Compound; Case; Functional; Result
β-Si3N4(0001) slab capped with 6.0 NH2/nm² and 6.0 NH/nm²; etch step (*N)2(*NH)Si(OH) + HF(g) + H2O(g) → (*N)2SiF(OH)···*NH2 + H2O(g) (HF adding across the Si-N back bond (to *NH), with H2O as the proton's relay), 1.50 nm² cell; r²SCAN+rVV10; "pre-reaction highest occupied energy level of the slab with respect to vacuum -4.49 eV; vacuum-referenced lowest unoccupied eigenvalue of the slab prior to the step -0.58 eV; E_HOMO − E_vac of the slab (after the step, any gaseous product desorbed) -4.63 eV; vacuum-referenced energy of the slab's lowest unoccupied state after reaction and desorption of any volatile product -0.76 eV"
hydroxylated α-quartz SiO2(0001) (9.7 geminal silanols/nm²); "etch step (*O)Si(OH)3 + H2O(g) + H2O(g) → *OH + H2O(g) + Si(OH)4(g) (H2O breaking the last Si-O back bond, with a second H2O as the proton's relay; once the site has reacted with 1 H2O), 1.44 nm² cell"; r²SCAN+rVV10; "E_HOMO − E_vac of the slab (after the step, any gaseous product desorbed) -8.03 eV; vacuum-referenced energy of the slab's lowest unoccupied state after reaction and desorption of any volatile product -1.93 eV; Δμ per cell along the outward normal (final minus initial surface, any gaseous product removed) -0.17 e Å"